First-principles data

[r2SCAN] reduced-density amorphous InGaZnO4 (ρ = 5.24 g cm⁻³), In atom (bonded to 4 O and 1 H; to 5 O without the defect; 2.09 Å from the defect) at an O vacancy with one H 3.7 Å away (charge -1; as H on metal; the missing O was bonded to 1 In and 2 Zn; the metals nearest to the vacant site are In at 1.7 Å, Zn at 1.8 Å, Zn at 1.9 Å, Zn at 2.5 Å and Zn at 3.2 Å) (remark: not checked against measurements; a learned potential made the glass; metals trap two of the electrons, and in HSE06 such forms are almost never as stable as charge +1; without the cell's charged background, about 0.2 eV higher per unit of positive charge; with the core hole its sign may differ): In 1s BE shift (initial state only) vs. mean In BE of the defect-free film = 0.29 eV, In 1s BE shift (initial state only, same atom, defective minus pristine) = 0.22 eV